Calculated properties

At the hybrid DFT (HSE06) level, a Cu substitutional on Ti in anatase TiO2 (charge -1, spin 1, about D2d symmetry, nucleus: Ti with 6 O at 1.90 to 2.01 Å, 3.01 Å from the atom with the most spin, mean of 4 alike) (remark: hardly checked against measurements for such a metal) shows an isotropic HFCC of titanium-47 of 0.79 MHz and an anisotropic HFCC b(⁴⁷Ti) in A∥ = A_iso + 2b of 0.18 MHz.
At the RPBE on rescaled rev-vdW-DF2 geometries level, H migration (outward) at IrSi(011) (Si termination) (axes b < a < c, the most weakly bound atom of an adsorbed layer of 10.2 H atoms/nm² (8 per cell), with the others left on the surface, from its most stable site 2.15 to 4.3 Å deep to that up to 2.15 Å deep) (remark: not checked against measurements; a whole plane shifted sideways, so it may depend on the slab's size) shows an overall energy barrier without zero-point correction of 0.42 eV.
According to r2SCAN+rVV10//rev-vdW-DF2, Ti(HN(CH3)2)CpN adsorbed on N/Ti-terminated TiN(100) (remark: the same calculation in rev-vdW-DF2 missed its lab check) has an E_form using solid Ti and CH4, NH3 and H2 gases as references of 5.74 eV.
At the RPBE//rev-vdW-DF2 level, the reaction CF3C(O)O* → CF2C(O)O* + F* on Ru(0001) (remark: not checked against measurements) shows a ΔE_r (each adsorbed species calculated separately) of 0.21 eV.
According to ωB97M-V//r2SCAN+rVV10, H2 on a Si(100)-(2×1) slab whose dimer atoms each carry one F (coverage 0.85 per nm², intact) (remark: not checked against measurements) has an adsorption energy, negative when adsorption is favourable of -0.11 eV.
According to ωB97M-V/SMD//B3LYP-D4, the F⁻-induced scission of the Y–O bond of Y(OH)2(H2O)-OSi(OH)3 (a model cluster for Y silicate) in water (3 further explicit waters, etchant at 1 mol/L, a path on which the metal first binds the new group) (remark: this method missed its lab check; includes the metal's uptake of water; the metal may hold too few waters; forms with a further bridge, which can be much lower, were left out) has a ΔG(separated reactants → reactant complex) at 25 °C of -40.2 kJ mol⁻¹, a Gibbs free energy of the first transition state (Y-F bond formation) relative to the separated reactants at 25 °C of -8.8 kJ mol⁻¹, a G_rel of the 1st intermediate (intact bond, new metal-bound group other than H2O, T = 25 °C, referenced to separated reactants) of -53.4 kJ mol⁻¹, a Gibbs free energy of TS2 (2 H transfers) relative to the separated reactants at 25 °C of -27.2 kJ mol⁻¹, a Gibbs free energy of the second intermediate (bond intact, new non-water ligand on the metal) relative to the separated reactants at 25 °C of -30.5 kJ mol⁻¹ and a free energy of the product complex with respect to the isolated reactants at 25 °C of -12.0 kJ mol⁻¹.
At the CCSD(T)//ωB97X-D3(BJ) level, electron-impact cracking of CF3Br gas to CF3⁺ + Br + 2e⁻ shows a 0 K thermochemical threshold energy of 11.99 eV.
At the r2SCAN+rVV10 level, the P21/c monoclinic phase of HfO2 with Sc dopants on 3.12% of cation sites and Ta co-dopants on 3.12% (stress-free, one quasi-random Hf30ScTaO64 cell) shows a mean Z* of Sc of 3.97 e, a mean Z* of Hf of 5.15 e, a mean Z* of Ta of 6.16 e and a mean Z* of O of -2.57 e.
According to ωB97M-V//r2SCAN+rVV10, the reaction GeH3* → GeH* + H2(g) (elimination from an adsorbed fragment; the group's H leaves with one of its own H atoms) at two bonded surface atoms (Ge-GeH3 and Ge-H) on Si(110) surface with all other surface sites capped by H (1.25 nm² cell) (remark: not checked against measurements; a higher saddle may lie on the way; the saddle covers only part of the step; the surface rearranged as it relaxed) has an activation energy E_a of 1.89 eV and an E_b,rev referenced to the adsorbed products of 0.46 eV.
At the DFT (r2SCAN) level, w-Ga0.75Sc0.25N:Gd with Gd at 12.5% of cation sites (stress-free, one quasi-random Ga30Sc12Gd6N48 cell, lowest unconstrained path found for polarization reversal in 48 formula units) (remark: not checked against measurements) shows a barrier height for polarization switching of 65.3 meV per formula unit.
According to r2SCAN+rVV10, the reaction O-H* + HfCl4 → O-HfCl3* + HCl at a full inhibitor layer of ethanol (bound by EtOH + OH* → C2H5O* + H2O; 5.9 per nm²) on amorphous HfO2 surface with an OH density of 6.7 nm⁻² (1.19 nm² cell) (remark: one patch of a glass that a learned potential made) has a Bader charge of the reacting O atom at the transition state of -1.33 e, a Bader charge of the reacting H atom at the transition state of 0.47 e, a Bader charge of the reacting Hf atom at the transition state of 2.58 e and a Bader charge of the reacting Cl atom at the transition state of -0.59 e.
According to hybrid DFT (HSE06), an O vacancy with 2 neighboring O replaced by 2 N, near the a-Al2O3/a-InGaZnO4 interface (0.7 Å into the amorphous InGaZnO4 from interface 2) (remark: one site in one model; the glass itself may hold the carrier; the defect moves or rebonds away from this site; includes a wider rearrangement of the stack; an unsure charge correction; this method missed its lab check) has a (+4/+1) charge transition level above the a-InGaZnO4 VBM of 2.21 eV and a (+4/0) charge transition level above the a-InGaZnO4 VBM of 2.15 eV.
At the r2SCAN-D4//PBE0-D3(BJ) level, the gas-phase reaction Al(EtCp)(CH3)2 → AlH(CH3)2 + cyclo[C(CHCH3)CHCHCHCH] (remark: the same calculation in ωB97M-V missed its lab check on main-group barriers; the saddle lies below the separated products; a bond opens before this saddle, over an unknown barrier) shows an enthalpy of activation at 298 K for a single step of 148.8 kJ mol⁻¹.
According to ωB97X-D3(BJ), the bimolecular gas-phase exchange GeCl4 + SiH2Cl2 → GeHCl3 + SiHCl3 has a d(Si–Cl) of the new bond in the second product of 2.03 Å, a Mayer bond index for the Si-Cl bond formed in the second product of 1.22 and a q_Hirshfeld(Si) in product 2 of 0.35 e.
According to DFT (r2SCAN), an interstitial C atom in alpha-AlF3 (space group R-3c, #167) (remark: the spin is unsure; a lower state may be missing) has a μ_C in the PAW sphere at defect charge state q = -1 of 0.43 μB.
According to r2SCAN+rVV10, La_Mo in free-standing monolayer 2H-MoS2 (remark: a lower bound, as the guest's own compounds aren't counted; not checked against measurements) has a formation energy when neutral (Mo-rich, with La from double-hcp La) of 2.39 eV and a formation energy when neutral (S-rich, with La from double-hcp La) of -0.39 eV.